1. trigonal Zr2Hf3S9Se [P3m1]: r2SCAN+D3(BJ)-ATM theoretical largest eigenvalue gap in the neighborhood of the Fermi level 0.763 eV, theoretical HOMO-LUMO gap 0.763 eV
2. yttrium platinum zinc silicide Y3PtZn3Si2, film, in (10-10) orientation,, thickness: approx. 12 Å, indexing: ordered cell, substitution: La for outermost Y: r2SCAN DOS near EF (about ±0.2 eV) 0.455 states/eV per atom